Calculated properties

Compound	Space group	Theory	Remark	Maximum zone-center phonon frequency (no LO-TO splitting) [cm⁻¹]
Ba4PbAt4	C2/m	PET-MAD-S 1.6 (machine-learned potential)	without LO-TO splitting	97
SrIr2In2	I4/mmm	SevenNet-l3i5 (machine-learned potential)	without LO-TO splitting	185
AlB3N2P2	Cm	SevenNet-0+D3(BJ) (machine-learned potential)	without LO-TO splitting	1067
InSbS	C2/m	rVV10	without LO-TO splitting	254
Mg2Zn3Se5	I-4m2	GGA-PBEsol	without LO-TO splitting	342
Ti8Al	I4/mmm	EAM (force field)	without LO-TO splitting	336
Ru2Co3	Immm	GGA-PBEsol	without LO-TO splitting	259
In2Ga3Sb5	I-4m2	GGA-PBEsol	without LO-TO splitting	212